First-principles data

HISS predicts that a trigonal HgZnSeTe(11-20) slab [No. 156] (thickness t = 4.3 Å) has a calculated E_gap of 3.0 eV.
HSE12 gives Cd4HgSeTe4 [Imm2] a calculated E_gap of 1.3 eV.
AM05 predicts that a (001) film of SrPd5Bi2 (about 12 Å thick (on the ordered crystal's own axes), with Pb for the outermost Bi) has a calculated E_gap of 0.0 eV.
HSE06 predicts that the (11-20) surface of CoNi3Cu2 [P3m1] (7.4 Å film) has a calculated E_gap of 0.0 eV.
r2SCAN gives a tetragonal Ir5Pt(1 1 0) slab [No. 123] (thickness t = 7.7 Å) a calculated E_gap of 0.0 eV.
PBEsol predicts that a monoclinic Nb2WMo8(0 0 1) slab [No. 12] (thickness t = 6.8 Å) has a calculated E_gap of 0.0 eV.
HSE06 gives a monoclinic Ga2S2Te(0 1 0) slab [No. 9] (thickness t = 6.9 Å) a calculated E_gap of 2.0 eV.
HSE06 predicts that a hexagonal Ca3ZnAl3Ge2(10-10) slab [No. 189] (thickness t = 6.0 Å) has a calculated E_gap of 0.0 eV.
HSE06 predicts that the (101) surface of ScZr4Cu [P4/mmm] (12.3 Å film) has a calculated E_gap of 0.0 eV.
HSE06 gives monoclinic Ca2MgCo2 [No. 12] a calculated E_gap of 0.0 eV.
TPSSh predicts that monoclinic Pb3SSe2 [No. 12] has a calculated E_gap of 0.8 eV.
r²SCAN+D3(BJ)-ATM+SOC gives a tetragonal SrCu2Si2(1 0 0) slab [No. 139] (thickness t = 6.2 Å) a calculated E_gap of 0.0 eV.
PBEsol+DMFT predicts that Mg2MnI3Br3 [P1] has a calculated E_gap of 4.1 eV.
GAM predicts that monoclinic Au5Cu2 [No. 15] has a calculated E_gap of 0.0 eV.
r2SCAN gives ScAg3AsPO8 [Cm] a calculated E_gap of 1.7 eV.
HSE06 gives hexagonal K3AgF4 [No. 194] a calculated E_gap of 4.2 eV.
DD-RSH-CAM predicts that Ni3CdO7 [R-3] has a calculated E_gap of 3.1 eV.
HSE06 predicts that a tetragonal Pt4AgZn5(1 1 0) slab [No. 123] (thickness t = 8.0 Å) has a calculated E_gap of 0.0 eV.
HSE06 gives tetragonal SrCa3Ag2Pd2 [No. 115] a calculated E_gap of 0.0 eV.
HSE06 gives monoclinic NbVAs2Te2 [No. 15] a calculated E_gap of 0.0 eV.
HSE06 predicts that a (100) surface slab of Ta2WMn (roughly 9 Å in thickness, a {110} face of the cubic parent, outermost manganese substituted with rhenium) has a calculated E_gap of 0.0 eV.
HSE06 predicts that a (001) surface slab of Li2CuSn2 (around 10 angstroms thick, outermost lithium swapped out for indium) has a calculated E_gap of 0.0 eV.
PBEsol gives ReNi4 [I4/m] a calculated E_gap of 0.0 eV.
r²SCAN0 gives monoclinic ordered Sc2Te2.25Se0.75 [No. 6] a calculated E_gap of 1.5 eV.